First-principles data

Q: What does HSEsol+SOC give for orthorhombic TaRh$_{2}$ (Cmmm) (+1.6% biaxial (001) strain at constant perpendicular cell length)?
A: The density of states within about 0.2 eV of the Fermi level is 0.306 states/eV per atom, the energy relative to the unstrained cell is 14.65 meV/atom and the mean in-plane stress, positive in tension is 9.757 GPa.

Q: What does PBEsol give for PdWP2 (P63/mmc)?
A: The lowest optical phonon at the zone centre (negative if imaginary) is 73.27 cm⁻¹, the resistivity from phonons at 300 K (in the basal plane) is 56.38 μΩ cm, the resistivity from phonons at 300 K (along c) is 41.89 μΩ cm, the electron-phonon coupling constant λ is 0.487 and the electrons' mean free path at 300 K is 5.812 nm.

Task: estimate the r2SCAN result for monoclinic TaNbV$_{3}$ (Cm) (at p = 9 GPa).
Answer: density of states within about 0.2 eV of the Fermi level 1.405 states/eV per atom

Task: estimate the rVV10 result for TePI (P3m1) (remark: doubtful).
Answer: mean electron mass 0.20 m_e

Q: What does rVV10 give for trigonal HfZrSe$_{2}$Te$_{2}$ (P$\bar{3}$m1)?
A: The energy of formation is -1.03 eV/atom.

Task: estimate the Hartree-Fock result for monoclinic SrTa$_{2}$O$_{6}$ (C2/m) (sheared by +1.2% between the [100] and [010] axes).
Answer: energy relative to the unstrained cell 0.383 meV/atom and shear stress 0.677 GPa

Q: What does r2SCAN give for tetragonal KNaCdTe$_{2}$ (I$\bar{4}$m2)?
A: The lowest optical phonon at the zone centre (negative if imaginary) is 46.35 cm⁻¹, the mean electronic relative permittivity is 5.460 and the long-wavelength refractive index (mean over directions) is 2.337.

Task: estimate the PBEsol result for cubic KSrRhH$_{6}$ (F$\bar{4}$3m) (biaxially strained by +2% in the (110) plane) (remark: without LO-TO splitting).
Answer: top optical phonon 1877 cm-1